According to rev-vdW-DF2, Ag2PbBiI (space group #156) has a lowest optical phonon frequency at Γ (imaginary shown as negative) of 20.64 cm^-1.

At the rVV10 level, WSe2 (space group #194) (fixed WS2 cell) shows a lowest optical phonon frequency at Γ (imaginary shown as negative) of 37.85 cm^-1.

According to Stillinger-Weber (force field), a free-standing 2D crystal of WMoS2Se2 (+1.5% equibiaxial in-plane strain) has a lowest optical phonon frequency at Γ (imaginary shown as negative) of 125.9 cm^-1.

According to PBEsol, MnFe (space group P4/mmm) (+2.4% uniaxial strain along [001], other dimensions held) (remark: doubtful) has a lowest optical phonon frequency at Γ (imaginary shown as negative) of 138.2 cm^-1.

At the PBEsol level, PbMgSeTe (space group #160) shows a lowest optical phonon frequency at Γ (imaginary shown as negative) of 64.08 cm^-1.

According to PET-OMAD-S (machine-learned potential), ZrTi4N5 (space group R-3m) has a lowest optical phonon frequency at Γ (imaginary shown as negative) of 125.4 cm^-1.

According to PET-OMAD-S (machine-learned potential), a free-standing 2D crystal of BiSbSeTe2 (+2% equibiaxial in-plane strain) has a lowest optical phonon frequency at Γ (imaginary shown as negative) of 38.22 cm^-1.

According to PBE, NbO2 (space group #136) (fixed VO2 cell) has a lowest optical phonon frequency at Γ (imaginary shown as negative) of -221.3 cm^-1.

According to PBEsol, InGaPAs (space group #156) (biaxial ε∥ = -0.8%, (0001) plane) has a lowest optical phonon frequency at Γ (imaginary shown as negative) of 48.94 cm^-1.

According to PET-MAD-S 1.6 (machine-learned potential), Lu6ZnGeC2 (space group #123) has a lowest optical phonon frequency at Γ (imaginary shown as negative) of 57.60 cm^-1.

At the PET-MAD-S 1.6 (machine-learned potential) level, defect chalcopyrite HgIn2Se4 ((001)-plane biaxial strain: +1.5%, cell clamped out of plane) shows a lowest optical phonon frequency at Γ (imaginary shown as negative) of 41.01 cm^-1.

According to EAM (force field), AlAg3 (space group Pm-3m) has a lowest optical phonon frequency at Γ (imaginary shown as negative) of 107.4 cm^-1.

At the PET-OMat-S (machine-learned potential) level, TaRuN (space group #129) shows a lowest optical phonon frequency at Γ (imaginary shown as negative) of 70.20 cm^-1.

According to PBEsol, 4H-ZnS (space group P63mc) (-0.8% biaxial strain in the (0001) plane) has a lowest optical phonon frequency at Γ (imaginary shown as negative) of 47.26 cm^-1.

According to MACE-MPA-0 (machine-learned potential), Sr2NbSnO6 (space group I4/m) has a lowest optical phonon frequency at Γ (imaginary shown as negative) of -80.14 cm^-1.

At the r²SCAN level, KO3Br (space group #160) shows a lowest optical phonon frequency at Γ (imaginary shown as negative) of 98.77 cm^-1.

At the PET-OMAD-S (machine-learned potential) level, ZnSiN2 (space group P3m1) (+0.8% uniaxial strain along [1-100]) shows a lowest optical phonon frequency at Γ (imaginary shown as negative) of 166.7 cm^-1.

At the LDA level, InAl2Sb3 (space group I-4m2) shows a lowest optical phonon frequency at Γ (imaginary shown as negative) of 47.19 cm^-1.

According to MACE-MPA-0 (machine-learned potential), In4AlN5 (space group R-3m) has a lowest optical phonon frequency at Γ (imaginary shown as negative) of 72.44 cm^-1.

At the MEAM (force field) level, Mn2Fe5 (space group #166) shows a lowest optical phonon frequency at Γ (imaginary shown as negative) of 44.59 cm^-1.

At the PET-MAD-S 1.6 (machine-learned potential) level, tetragonal rutile SnO2 ((001)-plane biaxial strain: +1.5%, cell clamped out of plane) shows a lowest optical phonon frequency at Γ (imaginary shown as negative) of 120.8 cm^-1.

At the SevenNet-0 (machine-learned potential) level, Co4GeP (space group P-6m2) shows a lowest optical phonon frequency at Γ (imaginary shown as negative) of -158.1 cm^-1.

At the CHGNet 0.3.0 (machine-learned potential) level, hcp Ru (space group P63/mmc) (-1% biaxial strain in the (0001) plane) shows a lowest optical phonon frequency at Γ (imaginary shown as negative) of 58.22 cm^-1.

According to rVV10, BiTeCl (space group P63mc) (+0.75% uniaxial strain along [0001]) has a lowest optical phonon frequency at Γ (imaginary shown as negative) of 20.09 cm^-1.